Simulation summary

crystal; case; method; remark; out-of-plane electric field in the film (negative if it opposes the polarization) [MV/cm]
hexagonal wurtzite Al0.67Sc0.33N(0001) slab between the Ti-terminated (111) surfaces of two TiN electrodes shorted together; 8-cation-plane film with zigzag chains of the minority cation, rock-salt TiN strained to the film lattice, abrupt single-domain model, top interface with Pt substituted for the electrode's first-plane metal, P directed away from it; r2SCAN+rVV10; "not checked against measurements; the electrode is strained by up to 5.6%; an electrode reconstructed"; 0.2